Simulation summary

CHGNet 0.3.0 (machine-learned potential) gives La4Ni3O8 [I4/mmm] (+2% biaxial strain in the (001) plane) an energy difference ΔE with respect to the unstrained lattice of 7.120 meV/atom and a ⟨σ∥⟩ (tension positive) of 3.905 GPa.

SevenNet-0 (machine-learned potential) predicts that CrF5Ga [Immm] (+1.5% biaxial strain in the (010) plane) has an energy difference ΔE with respect to the unstrained lattice of 4.514 meV/atom and a ⟨σ∥⟩ (tension positive) of 3.449 GPa.

PET-OMAD-S (machine-learned potential) predicts that Al2GaN3 [Cm] (+1.5% biaxial strain in the (010) plane, other dimensions held) has an energy difference ΔE with respect to the unstrained lattice of 6.662 meV/atom and a ⟨σ∥⟩ (tension positive) of 6.446 GPa.

LDA gives AlGaPSb [Pmm2] (-1% biaxial strain in the (010) plane) an energy difference ΔE with respect to the unstrained lattice of 2.192 meV/atom and a ⟨σ∥⟩ (tension positive) of -1.469 GPa.

SevenNet-l3i5 (machine-learned potential) predicts that Cu2O4Si [I4_1/amd] (+2.4% biaxial strain in the (001) plane) has an energy difference ΔE with respect to the unstrained lattice of 10.34 meV/atom and a ⟨σ∥⟩ (tension positive) of 6.457 GPa.

MACE-MPA-0 (machine-learned potential) predicts that α-nickel monosulfide (+2% biaxial strain in the (0001) plane, other dimensions held) has an energy difference ΔE with respect to the unstrained lattice of 9.059 meV/atom and a ⟨σ∥⟩ (tension positive) of 5.152 GPa.

MACE-MPA-0 (machine-learned potential) gives ordered ZnSe0.4Te0.6 [R3m] (-3.6% biaxial strain in the (0001) plane, other dimensions held) an energy difference ΔE with respect to the unstrained lattice of 27.40 meV/atom and a ⟨σ∥⟩ (tension positive) of -4.776 GPa.

PET-MAD-S 1.6 (machine-learned potential) predicts that ordered Hf0.5Ti0.5Ge [Pmma] (-2.4% uniaxial strain along [001]) has an energy difference ΔE with respect to the unstrained lattice of 3.455 meV/atom and a longitudinal stress in uniaxial tension (+) or compression (−) of -2.638 GPa.